Simulation summary

With r²SCAN, we obtain for LaAgAu (I4mm, #107) a formation energy per atom of -0.55 eV atom⁻¹.
With r2SCANh, we obtain for Li3ZnAlS4 (Pna21, #33) a volume per atom of 18.2 Å^3/atom.